Computed values

compound	symmetry	case	method	remark	largest spin moment on one atom [μB]
Ag2PbMnCl6	R-3	(10-10) surface, 7.7 Å film	r2SCAN+rVV10	doubtful: the result may have an error that comes from the set-up or the analysis	4.501
LuF3	Pm-3m	neutral H interstitial, 32-atom cell	r2SCAN	doubtful	0.903
YNiF₅(1 1 0) slab	C2/c	10.1 Å thick layer	LDA+U	not the ground state	1.772
double perovskite Ca₂FeReO₆(0 1 0) slab	-	5.5 Å thick layer	LDA	-	3.009